{"compound": "YRu2Hg3", "space_group": "P6/mmm", "system": "on the lattice of YRu2Zn3", "method": "HSE06", "calculated band gap [eV]": 0.00}
{"compound": "NaAgO2", "space_group": "Pmmm", "method": "HSE12", "electron effective mass [m_e]": 0.59}